First-principles data

Within AM05, MoW2HfO8 (P2/m) is found to have a formation enthalpy of -2.2 eV/atom.

Within PBEsol+D3, rhombohedral CsGeBr3 (R3m) (remark: doubtful: this method may have relaxed the cell to another structure than the given one) is found to have an elastic stiffness coefficient c33 of 49.34 GPa, an elastic stiffness coefficient c44 of 23.33 GPa, a ν_VRH of 0.261, a longitudinal acoustic velocity (polycrystalline average) of 3.509 km s⁻¹, a transverse wave speed c_T in a polycrystalline solid of 1.996 km s⁻¹ and an elastic Debye temperature θ_D of 206.9 K.

SnGe (Pmma) was studied in PBE, where its cell volume per atom equals 30 Å^3/atom.

Within rev-vdW-DF2, B3N2As (Cm) is found to have a ⟨d_NN⟩ (As site, 4-fold coordination) of 2.055 Å.

GaInBi2O6 (P-6m2) was studied in PBEsol, where its harmonic mean of the directional hole effective masses equals 1.317 m_0.

BiAuMg (P4/nmm) was studied in PBE+D4, where its cell volume per atom equals 24 Å^3/atom.

Within HSE06@PBE, HgCdS2 (P3m1) (+1% uniaxial deformation along [0001]) is found to have a computed lowest direct bandgap of 1.120 eV.

Within PBEsol, Sc5AlN6 (P-3m1) is found to have an elastic stiffness coefficient c44 of 152.9 GPa, a ν_VRH of 0.207, a longitudinal acoustic velocity (polycrystalline average) of 9.945 km s⁻¹, a transverse wave speed c_T in a polycrystalline solid of 6.045 km s⁻¹ and an elastic Debye temperature θ_D of 903.1 K.

TiWHf2O8 (Cmm2) (-2.4% uniaxial deformation along [001]) was studied in optB88-vdW, where its DOS within ~0.4 eV of E_F equals 0.362 states/eV per atom, its spin polarisation in the vicinity of the Fermi level equals 48.10 % and its highest spin magnetic moment among all atomic sites equals 0.959 μB.

Zr2SrBaO6 (P4/mmm) (+1.6% uniaxial deformation along [100]) was studied in PBE (remark: doubtful: the result may have an error that comes from the set-up or the analysis), where its electron band mass equals 0.50 m_0.

Within PBE+U, Gd5LiTe8 (I-4) is found to have a highest spin magnetic moment among all atomic sites of 6.900 μB.

Ni3Fe4 (Immm) ((001) in-plane biaxial strain of -1.2%) was studied in MEAM (force field), where its strain energy E_s equals 3.746 meV per atom and its ⟨σ_∥⟩ (tension positive) equals -4.379 GPa.

Within PBE, GeSi2N4 (Cc) (-0.8% uniaxial deformation along [100]) is found to have a cell volume per atom of 10 Å^3/atom.

RuC2 (Pmmn) was studied in PBEsol (remark: doubtful: it includes the strain energy of another functional's geometry), where its formation enthalpy equals 0.5 eV/atom.

Within PBEsol, PbSnCdSe3 (I4mm) (at 4 GPa) is found to have a DOS within ~0.2 eV of E_F of 0.090 states/eV per atom.

Within PBEsol, ScNaO2 (I41/amd) (P = 1.5 GPa) is found to have a ΔV/V_0 of -1.196 %.